Simulation summary

Formula; Method; Eckart tunneling correction factor for the highest transition state at 100 °C; Eckart tunneling correction factor for the highest transition state at 200 °C; Eckart tunneling correction factor for the highest transition state at 300 °C; Eckart tunneling correction factor for the highest transition state at 400 °C
exchange reaction VOCl3(g) + SiH2I2(g) → VOCl2I(g) + SiH2ClI(g); ωB97M-V//ωB97X-D3(BJ); 1; 1; 1; 1